Pd1 Pt1 Zn2 (P4/mmm) by rVV10 => calculated band gap 0.00 eV